Calculated properties

titanium(I) fluoride (TiF) (R-3m, rhombohedral), -2% equibiaxial strain in (0001) by DFT (LDA) => density of states N(E) averaged over approximately EF ± 0.2 eV 0.336 states/eV per atom, mean Fermi velocity ⟨vF⟩ 1.961 10⁵ m/s
TaPd (P4/nmm) by DFT (LDA) => density of states N(E) averaged over approximately EF ± 0.2 eV 0.564 states/eV per atom, mean Fermi velocity ⟨vF⟩ 4.778 10⁵ m/s
CoMn3Ni4 (P4/mmm, tetragonal), under uniaxial strain of +1.6% in the [110] direction by DFT (LDA) (remark: not the ground state) => density of states N(E) averaged over approximately EF ± 0.2 eV 1.532 states/eV per atom, spin polarisation near the Fermi level 0.77 %, maximum site-projected spin moment 1.643 μB
Sc2GeTe (P6_3/mmc, hexagonal) by SG4 => density of states N(E) averaged over approximately EF ± 0.2 eV 0.240 states/eV per atom
LaRh2Zn3 (P6/mmm, hexagonal), under uniaxial strain of +1% in the [1-100] direction by DFT-HSE06 => density of states N(E) averaged over approximately EF ± 0.2 eV 0.505 states/eV per atom, strain energy per atom 0.306 meV atom⁻¹, axial stress under uniaxial loading (tensile positive) 0.636 GPa
W2Co (Fmmm, orthorhombic) by DFT (LDA) => density of states N(E) averaged over approximately EF ± 0.2 eV 0.540 states/eV per atom, mean Fermi velocity ⟨vF⟩ 4.918 10⁵ m/s
WMoN (P2/m) by DFT-PBEsol => density of states N(E) averaged over approximately EF ± 0.2 eV 0.546 states/eV per atom, direction-averaged ωp 4.577 eV, ρ0λ averaged over transport directions 10.32 10⁻¹⁶ Ω m²
Zr5Al (Cmmm) by DFT-HSE06 => density of states N(E) averaged over approximately EF ± 0.2 eV 0.849 states/eV per atom, GH 43.21 GPa, Young's modulus (Voigt–Reuss–Hill average) 113.2 GPa, Poisson's ratio from the Hill-averaged bulk and shear moduli 0.309, polycrystalline longitudinal sound velocity 5.053 km/s, polycrystalline transverse sound velocity 2.654 km/s
TaRh2Cu (Pmmm, orthorhombic) by DFT-r2SCAN => density of states N(E) averaged over approximately EF ± 0.2 eV 0.347 states/eV per atom, mean Fermi velocity ⟨vF⟩ 3.362 10⁵ m/s
Zn3Si (P63/mmc) by HSE12s => density of states N(E) averaged over approximately EF ± 0.2 eV 0.334 states/eV per atom
Hf2ZrRh (P4/mmm, tetragonal), under uniaxial strain of -0.8% in the [110] direction by SG4 => density of states N(E) averaged over approximately EF ± 0.2 eV 0.900 states/eV per atom, mean Fermi velocity ⟨vF⟩ 3.555 10⁵ m/s, strain energy per atom 0.574 meV atom⁻¹, axial stress under uniaxial loading (tensile positive) -1.114 GPa
Ag3Cu (I4/mmm, tetragonal) by r2SCAN+rVV10 => density of states N(E) averaged over approximately EF ± 0.2 eV 0.266 states/eV per atom, mean Fermi velocity ⟨vF⟩ 13.09 10⁵ m/s